Computed values

pristine ruthenium (0001) substrate, surface Ru atom (bonded to 9 Ru, and to O of the adsorbate; 0.1 Å above the adsorbate-free surface's top heavy atom) beside intact adsorbed SiMe3(OEt), surface concentration Γ = 0.99 nm⁻² / r²SCAN ΔSCF on r²SCAN+rVV10 geometries (remark: its lab check passed, but had no case like this; at best metastable, as a reacted form is lower) / Fermi-referenced Ru 3d5/2 XPS binding energy calibrated to a single measured peak: 279.75 eV / ruthenium 3d5/2 core-electron binding energy shift (ΔCEBE) from the same level in the substrate: -0.25 eV / Ru 3d5/2 XPS shift due to initial-state effects, measured from the substrate's own peak: -0.17 eV / ΔBE_final(Ru 3d5/2) vs. substrate peak: -0.08 eV